1. GaAs (gallium arsenide) (F-43m), undissociated screw dislocation, Burgers vector 1/2⟨110⟩, line along ⟨110⟩, lowest core structure found, dipole array with cores 20 Å apart: r²SCAN (remark: not checked against measurements; a split core, whose energy depends on the cell; the lowest core is split in two, so its energy depends on the cell) E_core (r_c = b) 0.377 eV/Å, dislocation line energy (core + elastic) 0.764 eV/Å